Calculated properties

[DFT-LDA] a parallel bilayer of GaSe-type AlSe on GaSe in AbbA CaaC stacking, sites lettered from the bottom, anions in capitals, strained to a common lattice (remark: not checked against measurements): energy relative to AbbA BccB stacking = -0.94 meV per unit cell, interlayer spacing between the facing atomic planes = 3.136 Å, electrostatic potential step (vacuum above minus below) = 60.5 mV, interlayer shear mode of rigid layers = 14.8 cm-1, interlayer breathing mode of rigid layers = 26.9 cm-1